Calculations on a (112̄0)-oriented surface of hcp Ir (5.5 Å thick film) with LDA yield a WF of 5.3 eV. Experimentally, Ir (fcc, Fm-3m) has a work function of 5.27 eV (298 K).